formula  system  theory  result
isolated neutral Be–Rb atom pair  lowest electronic state found, unrestricted calculation  scalar-relativistic r2SCAN  expectation value of S² (1.4 Å apart) 3.75; expectation value of S² (1.5 Å apart) 3.75; expectation value of S² (1.6 Å apart) 3.75; expectation value of S² (1.8 Å apart) 3.75; expectation value of S² (2 Å apart) 0.78; expectation value of S² (2.2 Å apart) 0.78
an isolated pair of neutral Mn and Cd atoms  lowest electronic state found, spin-unrestricted  scalar-relativistic r2SCAN  expectation value of S² (0.7 Å apart) 3.75; expectation value of S² (0.8 Å apart) 3.76; expectation value of S² (0.9 Å apart) 3.76; expectation value of S² (1 Å apart) 3.76; expectation value of S² (1.1 Å apart) 3.78; expectation value of S² (1.2 Å apart) 3.76
an isolated pair of neutral Cl and Ca atoms  lowest electronic state found, spin-unrestricted  scalar-relativistic r2SCAN  expectation value of S² (0.15 Å apart) 1.05; expectation value of S² (0.2 Å apart) 8.75; expectation value of S² (0.25 Å apart) 0.97; expectation value of S² (0.3 Å apart) 3.75; expectation value of S² (0.35 Å apart) 3.75; expectation value of S² (0.4 Å apart) 0.77
an isolated pair of neutral Si and Mo atoms  lowest electronic state found, spin-unrestricted  scalar-relativistic r2SCAN  expectation value of S² (0.5 Å apart) 0.00; expectation value of S² (0.6 Å apart) 0.00; expectation value of S² (0.7 Å apart) 0.00; expectation value of S² (0.8 Å apart) 0.00; expectation value of S² (0.9 Å apart) 0.00; expectation value of S² (1 Å apart) 0.00
isolated neutral Na–Ar atom pair  lowest electronic state found, unrestricted calculation  scalar-relativistic r2SCAN  expectation value of S² (0.4 Å apart) 3.75; expectation value of S² (0.45 Å apart) 0.76; expectation value of S² (0.5 Å apart) 1.04; expectation value of S² (0.6 Å apart) 0.76; expectation value of S² (0.7 Å apart) 0.76; expectation value of S² (0.8 Å apart) 0.75
isolated neutral Li–Ta atom pair  lowest electronic state found, unrestricted calculation  scalar-relativistic r2SCAN  expectation value of S² (0.4 Å apart) 2.29; expectation value of S² (0.45 Å apart) 0.00; expectation value of S² (0.5 Å apart) 0.00; expectation value of S² (0.6 Å apart) 0.00; expectation value of S² (0.7 Å apart) 0.00; expectation value of S² (0.8 Å apart) 0.00
isolated neutral C–Br atom pair  lowest electronic state found, unrestricted calculation  scalar-relativistic r2SCAN  expectation value of S² (0.125 Å apart) 3.75; expectation value of S² (0.15 Å apart) 3.75; expectation value of S² (0.2 Å apart) 3.76; expectation value of S² (0.25 Å apart) 3.76; expectation value of S² (0.3 Å apart) 3.76; expectation value of S² (0.35 Å apart) 3.75
isolated neutral Zn–Tc atom pair  lowest electronic state found, unrestricted calculation  scalar-relativistic r2SCAN  expectation value of S² (0.3 Å apart) 0.76; expectation value of S² (0.35 Å apart) 0.76; expectation value of S² (0.4 Å apart) 0.76; expectation value of S² (0.45 Å apart) 0.76; expectation value of S² (0.5 Å apart) 0.76; expectation value of S² (0.6 Å apart) 0.76
isolated neutral Mg–Cs atom pair  lowest electronic state found, unrestricted calculation  scalar-relativistic r2SCAN  expectation value of S² (0.5 Å apart) 3.88; expectation value of S² (0.6 Å apart) 0.75; expectation value of S² (0.7 Å apart) 0.89; expectation value of S² (0.8 Å apart) 1.17; expectation value of S² (0.9 Å apart) 3.76; expectation value of S² (1 Å apart) 0.78
an isolated pair of neutral P and In atoms  lowest electronic state found, spin-unrestricted  scalar-relativistic r2SCAN  expectation value of S² (1.2 Å apart) 0.00; expectation value of S² (1.3 Å apart) 0.00; expectation value of S² (1.4 Å apart) 0.00; expectation value of S² (1.5 Å apart) 0.00; expectation value of S² (1.6 Å apart) 0.00; expectation value of S² (1.8 Å apart) 0.00
isolated neutral Mg–As atom pair  lowest electronic state found, unrestricted calculation  scalar-relativistic r2SCAN  expectation value of S² (0.5 Å apart) 0.76; expectation value of S² (0.6 Å apart) 0.76; expectation value of S² (0.7 Å apart) 0.76; expectation value of S² (0.8 Å apart) 0.76; expectation value of S² (0.9 Å apart) 0.76; expectation value of S² (1 Å apart) 0.76
isolated neutral Br–Sb atom pair  lowest electronic state found, unrestricted calculation  scalar-relativistic r2SCAN  expectation value of S² (1.3 Å apart) 2.01; expectation value of S² (1.4 Å apart) 2.01; expectation value of S² (1.5 Å apart) 2.01; expectation value of S² (1.6 Å apart) 2.01; expectation value of S² (1.8 Å apart) 2.01; expectation value of S² (2 Å apart) 2.01